Within HSE06 with spin-orbit coupling, Cu3La3Sb4 (I-43d, cubic) is found to have an E_g,dir − E_g (HSE06+SOC) of 0.06 eV and a HSE06 band gap reduction due to spin-orbit coupling of 0.14 eV. Within HSE06 with spin-orbit coupling, ordered NaCuMg0.5Zn0.5Te2 (Pm, monoclinic) is found to have an E_g,dir − E_g (HSE06+SOC) of 0.00 eV and a HSE06 band gap reduction due to spin-orbit coupling of 0.17 eV.